When AlMe2Cl adsorbed on β-Si3N4(0001) with 6.0 Cl and 6.0 NH per nm² (coverage 0.67 per nm², intact) is calculated with CCSD(T)-corrected RPA+rSE//r²SCAN+rVV10 (remark: not checked against measurements; counts from the monomer, though the vapour can be largely dimers; at best metastable, as a reacted form is lower in r2SCAN+rVV10), the E_ads (negative for stable adsorption) is -0.40 eV. When adsorbed TiF4 on amorphous Al2O3 at an OH coverage of 7.2 groups per nm² (not dissociated, surface concentration 0.90E14 cm-2) is calculated with RPBE-D3//r²SCAN+rVV10 (remark: not checked against measurements; partly dissociated, with a bond stretched by over 18%; one small patch, and a learned potential made the glass; the surface is metastable, as it has a lower form; a bond of the surface opens), the E_ads (negative for stable adsorption) is -1.13 eV. We ran rev-vdW-DF2//r²SCAN+rVV10 on Hf(OtBu)4 adsorbed on 4H-SiC(0001), with one OH on each top Si atom (not dissociated, surface concentration 0.56E14 cm-2) (remark: not checked against measurements; an idealized termination) and found that its E_ads (negative for stable adsorption) is -0.73 eV. We ran rev-vdW-DF2 on HfI4/H(1 ML, fcc)/Co(0001) (not dissociated, surface concentration 1.19E14 cm-2) (remark: not checked against measurements) and found that its E_ads (negative for stable adsorption) is -0.61 eV. We ran r²SCAN+rVV10 on pyridine adsorbed on bare monoclinic WO3(001) (not dissociated, surface concentration 0.92E14 cm-2) and found that its E_ads (negative for stable adsorption) is -1.59 eV. We ran rev-vdW-DF2 on CH3CH2CHCH2* on Si-terminated PtSi(011) (setting with b < a < c) (remark: this method missed its lab check) and found that its adsorption energy (negative values indicate binding) is -1.82 eV and its formation energy relative to CH4(g) and H2(g) is 1.64 eV. When AlMe2(OiPr) adsorbed on fluorinated monoclinic HfO2(001), with 7.6 bridging F per nm² (not dissociated, surface concentration 0.95E14 cm-2) is calculated with r²SCAN+rVV10 (remark: not checked against measurements; one of several forms of this termination; counts from the monomer, though the vapour can be largely dimers; the surface is metastable, as it has a lower form), the E_ads (negative for stable adsorption) is -2.96 eV. We ran r²SCAN+rVV10 on AlMe3 adsorbed on bare amorphous InGaZnO4 (coverage 0.86 per nm², intact) (remark: not checked against measurements; one small patch, and a learned potential made the glass; counts from the monomer, though the vapour can be largely dimers; at best metastable, as a reacted form is lower in r2SCAN+rVV10) and found that its E_ads (negative for stable adsorption) is -2.50 eV. We ran RPBE//rev-vdW-DF2 on the H2 adsorbate on the Co/Si-terminated CoSi2(110) facet (remark: the same calculation in rev-vdW-DF2 missed its lab check) and found that its adsorption energy (negative values indicate binding) is -0.22 eV. We ran rev-vdW-DF2 on CO(ads) on O-precovered Ru(0001) with an O areal density of 13.8 × 10^14 cm⁻² (lateral cell area: 1.02 nm²) (remark: this method missed its lab check on clean surfaces) and found that its adsorption energy (negative values indicate binding) is -0.83 eV and its change in adsorption energy relative to the clean surface (positive = weaker binding) is 1.20 eV. When the Ni(CO)4 adsorbate on the Al/Ni-terminated NiAl(110) facet is calculated with optB88-vdW//rev-vdW-DF2 (remark: the same calculation in rev-vdW-DF2 missed its lab check), the adsorption energy (negative values indicate binding) is -0.57 eV and the formation energy ΔEf with respect to solid nickel and gaseous CH4, H2O and H2 is 7.20 eV. When Al(Me-amd)(CH3)2/CoAl(110) (Al/Co termination) (Me-amd: N,N'-dimethylacetamidinate) is calculated with rev-vdW-DF2 (remark: this method missed its lab check; a bond is so stretched that an adsorbate may be little more than its pieces), the adsorption energy (negative values indicate binding) is -1.98 eV and the formation energy ΔEf with respect to solid aluminum and gaseous CH4, NH3 and H2 is 2.61 eV.